Computed values

compound; space group; system; functional; remark; result
Ru4Ni3; C2/m; (001) surface, 22.8 Å film; HSE06; -; density of states within about 0.2 eV of the Fermi level 0.676 states/eV per atom
SrIn2Bi; -; (100) surface slab, about 10 Å thick, orientation given in the ordered crystal's axes, with gallium in place of the outermost indium; HISS+SOC; -; density of states within about 0.2 eV of the Fermi level 0.304 states/eV per atom
USb; Fm-3m; (001) surface, 9.1 Å film; LDA; -; "density of states within about 0.2 eV of the Fermi level 4.606 states/eV per atom; spin polarisation near the Fermi level 88.56 %; largest spin moment on one atom 2.240 μB"
Mg4PtSi2; R-3m; (11-20) surface, 11.0 Å film; PBEsol; -; density of states within about 0.2 eV of the Fermi level 0.452 states/eV per atom
MgIn2As2; -; (10-10) film, about 10 Å thick (on the ordered crystal's own axes), with Al for the outermost In; HSE03; doubtful; density of states within about 0.2 eV of the Fermi level 0.540 states/eV per atom
Pd3ZnIn2(110) surface; P4/mmm, tetragonal; d_slab = 11.2 Å; WC; doubtful; density of states within about 0.2 eV of the Fermi level 0.395 states/eV per atom
Ti2Al3(100) surface; I4/mmm, tetragonal; d_slab = 7.0 Å; PBEsol; -; density of states within about 0.2 eV of the Fermi level 0.723 states/eV per atom
MgSc3Au2; P4/mmm; (101) surface, 13.0 Å film; r2SCAN+SOC; -; density of states within about 0.2 eV of the Fermi level 0.862 states/eV per atom
Mg2YNi; -; (001) surface slab, about 12 Å thick, orientation given in the ordered crystal's axes, with cadmium in place of the outermost magnesium; PBEsol; -; density of states within about 0.2 eV of the Fermi level 0.565 states/eV per atom
La5ScZn4; -; (110) surface slab, with a thickness of about 8 Å; r2SCAN; -; density of states within about 0.2 eV of the Fermi level 1.049 states/eV per atom
Sc6In2N(111) surface; Fm-3m, cubic; d_slab = 20.6 Å; LDA; -; density of states within about 0.2 eV of the Fermi level 1.024 states/eV per atom
Pd2AuBi4; R-3m; (10-11) surface, 7.8 Å film; LDA; -; density of states within about 0.2 eV of the Fermi level 0.349 states/eV per atom
CrAl3; P63/mmc, hexagonal; -; r2SCAN; -; "density of states within about 0.2 eV of the Fermi level 0.307 states/eV per atom; spin polarisation near the Fermi level -9.11 %; largest spin moment on one atom 3.172 μB"
Mg2PtAg3O6; -; (010) film, about 14 Å thick ({11-20} on the underlying hexagonal axes), with Ba for the outermost Mg; HISS; -; density of states within about 0.2 eV of the Fermi level 0.351 states/eV per atom
ScVFe2(110) surface; P4/mmm, tetragonal; d_slab = 10.3 Å; PBEsol; -; density of states within about 0.2 eV of the Fermi level 0.953 states/eV per atom
Mg2ScZn; P4mm; (110) surface, 13.3 Å film; LDA; -; density of states within about 0.2 eV of the Fermi level 0.838 states/eV per atom
Mg2Pd3Sb(10-10) surface; P-3m1, trigonal; d_slab = 3.9 Å; PBEsol; -; density of states within about 0.2 eV of the Fermi level 0.597 states/eV per atom
HfTiTaPd(110) surface; P4mm, tetragonal; d_slab = 4.6 Å; PBEsol; -; density of states within about 0.2 eV of the Fermi level 1.334 states/eV per atom
Ru3RhAl4; I4/mmm, tetragonal; -; PBEsol; -; "density of states within about 0.2 eV of the Fermi level 0.573 states/eV per atom; shear modulus (Hill average) 118.2 GPa; Young's modulus (Hill average) 300.6 GPa; elastic constant C11 386.4 GPa; elastic constant C12 118.8 GPa; elastic constant C13 150.7 GPa"
Pt5Ni; -; (010) surface slab, with a thickness of about 12 Å; optB86b-vdW; -; "density of states within about 0.2 eV of the Fermi level 1.651 states/eV per atom; spin polarisation near the Fermi level -31.98 %; largest spin moment on one atom 0.722 μB"
WPt2; Cmcm; (001) surface, 11.3 Å film; HSE06; -; density of states within about 0.2 eV of the Fermi level 0.352 states/eV per atom
CaCu2As2(100) surface; P4/nmm, tetragonal; d_slab = 4.1 Å; HSE06; -; density of states within about 0.2 eV of the Fermi level 0.372 states/eV per atom
Ta2NbWC3(11-20) surface; R3m, rhombohedral; d_slab = 6.2 Å; r2SCAN+SOC; -; density of states within about 0.2 eV of the Fermi level 0.541 states/eV per atom
V2Ir3Zn; P4/mmm; -; PBEsol; -; "density of states within about 0.2 eV of the Fermi level 0.877 states/eV per atom; shear modulus (Hill average) 118.6 GPa; Young's modulus (Hill average) 309.4 GPa; elastic constant C11 456.6 GPa; elastic constant C12 135.1 GPa; elastic constant C13 212.5 GPa"
Pd5Au2Zn2(010) surface; C2/m, monoclinic; d_slab = 6.0 Å; r2SCAN; -; density of states within about 0.2 eV of the Fermi level 0.493 states/eV per atom
CaMg2Y3; P4/mmm, tetragonal; -; HSE06; -; density of states within about 0.2 eV of the Fermi level 0.820 states/eV per atom
YbCu2Si2; -; (100) surface slab, ~8 Å thick, outermost Cu replaced by Ag; PBEsol; doubtful; density of states within about 0.2 eV of the Fermi level 1.203 states/eV per atom
Sr2Ru3O8(110) surface; C2/m, monoclinic; d_slab = 16.2 Å; PBEsol; -; "density of states within about 0.2 eV of the Fermi level 0.512 states/eV per atom; spin polarisation near the Fermi level -24.62 %; largest spin moment on one atom 0.752 μB"
Ru2Co2NiSi10(110) surface; C2/m, monoclinic; d_slab = 9.1 Å; r2SCAN; -; density of states within about 0.2 eV of the Fermi level 0.367 states/eV per atom
Ca2MgIn6; -; (10-10) surface slab, about 11 Å thick, orientation given in the ordered crystal's axes, with gallium in place of the outermost indium; r2SCAN; -; density of states within about 0.2 eV of the Fermi level 0.366 states/eV per atom
SnCoGe(110) surface; F-43m, cubic; d_slab = 10.4 Å; LDA; doubtful: the k-mesh, or the interpolation on it, may be too coarse; density of states within about 0.2 eV of the Fermi level 0.725 states/eV per atom
HfCu2; P6/mmm, hexagonal; -; optB88-vdW; -; "density of states within about 0.2 eV of the Fermi level 0.481 states/eV per atom; mean Fermi velocity 4.541 10⁵ m/s"